Calculated properties

formula & system & functional & remark & C 1s binding energy (referenced to the vacuum level of the adsorbate-free surface, calibrated to one measured line) [eV] \\
\hline
α-cristobalite SiO$_2$(101) at a surface fluorine coverage of 4.9 nm⁻² & C atom (bonded to 2 H, N and C; C-N 1.46 Å, C-C 1.53 Å; one of 3 alike) of intact adsorbed Hf(NEtMe)4, coverage 0.61 per nm² & PBEsol ΔSCF on r2SCAN+rVV10 geometries & its lab check passed, but had no case like this & 291.33 \\
amorphous HfO$_2$ surface at a coverage of 6.7 F atoms per nm² & C atom (bonded to 3 H and In; C-In 2.14 Å) of intact adsorbed InMe3, coverage 0.84 per nm² & HSE06 ΔSCF on r2SCAN+rVV10 geometries & its lab check passed, but had no case like this; one small patch, and a learned potential made the glass; the surface is metastable, as it has a lower form & 288.91 \\